Ba$_{4}$Rh$_{2}$Ag$_{5}$ (#10); DFT (r2SCAN); energy of formation -0.2 eV/atom
LaRhPb (#189); DFT (r2SCAN); energy of formation -0.8 eV/atom
ordered Ba$_{3}$AsI$_{0.5}$Br$_{1.5}$ (#12); r2SCAN+rVV10; energy of formation -1.8 eV/atom
Y2SnC (R-3m); DFT (r2SCAN); energy of formation -0.7 eV/atom
Ba$_{6}$Ti$_{5}$OS$_{15}$ (#20); DFT (r2SCAN); energy of formation -2.1 eV/atom
Co8Rh2Pt (C2/m); DFT (r2SCAN); energy of formation 0.0 eV/atom
Ba$_{6}$NiPd (#163); DFT (r2SCAN); energy of formation -0.1 eV/atom
BaCo12B6 (R-3m); DFT (r2SCAN); energy of formation -0.1 eV/atom